Simulation summary

Cu(111) with adsorbed CH₂C(C)OH
functional: rev-vdW-DF2
d(C_ads–Cu_surf), shortest: 1.91 Å
max. C-C bond length (adsorbate): 1.44 Å
C–H bond length in the adsorbate: 1.09 Å
C–O bond length in the adsorbate: 1.37 Å
O–H bond length in the adsorbate: 0.98 Å